DFT results

TM gives Ti2IrAl5 in C2/m an enthalpy of formation of -0.41 eV per atom. r2SCAN meta-GGA gives In$_5$GaN$_2$As$_4$ in Cm an enthalpy of formation of -0.08 eV per atom. SevenNet-0 (machine-learned potential) gives LaAuOS in Cmme an enthalpy of formation of -2.00 eV per atom. HSE06 hybrid DFT predicts that LiNbFeSn in F$\bar{4}$3m has an enthalpy of formation of 0.09 eV per atom. DFT-LDA predicts that HfTiCoIn in P4mm has an enthalpy of formation of -0.29 eV per atom. r2SCAN meta-GGA gives PbZrSi$_2$O$_7$ in C2 an enthalpy of formation of -2.94 eV per atom. r2SCAN meta-GGA predicts that CuAgSe$_3$ in C2 has an enthalpy of formation of -0.02 eV per atom. revTPSS gives Ca2SiS4 in P21/m (remark: doubtful: it includes the strain energy of another functional's geometry) an enthalpy of formation of -1.60 eV per atom. r2SCAN+D3(BJ) predicts that InSeCl$_7$ in P1 has an enthalpy of formation of -0.86 eV per atom. r2SCAN meta-GGA predicts that Na$_3$PSe$_4$ in Pmn2$_1$ has an enthalpy of formation of -0.84 eV per atom. DFT (PBEsol) predicts that LuTi2Ir2 in I4/mmm has an enthalpy of formation of -0.75 eV per atom. RPA@r2SCAN gives TaTiN in P4/nmm an enthalpy of formation of -0.82 eV per atom. HSE06 hybrid DFT predicts that Co$_2$Ag$_3$Cu$_3$ in Amm2 (remark: doubtful: it includes the strain energy of another functional's geometry) has an enthalpy of formation of 0.16 eV per atom. DFT (PBEsol) gives NaCl-type CdSe (remark: doubtful: it includes the strain energy of another functional's geometry) an enthalpy of formation of -0.48 eV per atom. Measurements on CdSe (α, P63mc) find a formation enthalpy of -139 kJ/mol (298.15 K, from vapour pressure at 813-1013 K, Knudsen effusion). HSE06 hybrid DFT gives MgAg$_2$SnSe$_4$ in I$\bar{4}$2m (remark: doubtful: it includes the strain energy of another functional's geometry) an enthalpy of formation of -0.60 eV per atom. r2SCAN meta-GGA gives K$_2$Zr$_2$O$_5$ in C2/m an enthalpy of formation of -3.03 eV per atom.